Computed values

Carbon on the oxygen site (C_O) in alpha-Al₂O₃ [R-3c, no. 167] (in the q = +2 charge state) was studied in DFT-r2SCAN (remark: such values missed their lab check, which had only other elements), where its initial-state Al 2p binding-energy shift from the perfect crystal (one atom 1.9 Å from the defect's centre) equals 0.25 eV, its initial-state Al 2p binding-energy shift from the perfect crystal (mean over 2 atoms 2.0 Å from the defect's centre) equals 0.91 eV, its initial-state Al 2p binding-energy shift from the perfect crystal (one atom 2.6 Å from the defect's centre) equals 0.89 eV and its initial-state Al 2p binding-energy shift from the perfect crystal (one atom 3.0 Å from the defect's centre) equals 1.07 eV.